Calculated properties

GaN, Mn_Ga–Ca_Ga, charge 0, spin 3/2, about Cs symmetry, nucleus: Mn with 4 N at 1.77 to 1.93 Å, part of the defect and with the most spin / DD-PBE0 on HSE06 geometries (remark: not checked against measurements) / quadrupole coupling eQVzz/h of ⁵⁵Mn 71.7 MHz